## rutile TiO2 (space group P4_2/mnm, #136), gap: HSE06, wavelength: 232, period: 94, width: 28, height: 140
r²SCAN+U with the gap of HSE06, with independent particles results
film's refractive index n at 232 nm: 2.70
film's extinction coefficient k at 232 nm: 1.67